Computed values

Ag2 Au1 In1 Sc4 (R-3m), V_Au⁰ defect, 32-site supercell / HSEsol / density of states within about 0.4 eV of the Fermi energy: 0.569 states/eV per atom
Cu2 O4 Sc1 (C2/c) / DFT (LDA) / max. atomic spin moment m_s: 0.001 μ_B
Ge1 Hf1 Ni1 (F-43m) / DFT-PBEsol / average volume per atom: 16.2 A^3/atom
M-type lutetium tantalate (C2/c), Sc_Lu defect, 1 out of 4 / DFT-HSE06 / calculated widest band gap in the vicinity of the Fermi level: 5.540 eV / calculated energy gap between occupied and unoccupied states: 5.540 eV
Ba1 In5 Y4 (P4/mmm) / SOGGA (remark: doubtful: it includes the strain energy of another functional's geometry) / E_f: -0.52 eV/atom
Mo3 N6 Ti1 Zr2 (P312), O_N defect, 1 out of 18 / DFT-r2SCAN (remark: doubtful: the cells may differ in a second way, such as a distortion that only some of them made, so their differences needn't come from the stated change) / density of states within about 0.4 eV of the Fermi energy: 0.315 states/eV per atom
Zr5AgIn4 (P4/mmm), (110) surface, 8.8 Å film / optB88-vdW / work function: 3.68 eV
KLi2Sb (Pmmn) / PET-OMat-S (machine-learned potential) / G_Hill: 10.49 GPa / aggregate Young's modulus Y (VRH): 26.06 GPa / ν_H: 0.242 / longitudinal acoustic velocity (polycrystalline average): 3.449 km s⁻¹ / transverse acoustic velocity v_T in polycrystalline form: 2.012 km s⁻¹ / θ_D from elastic constants: 218.8 K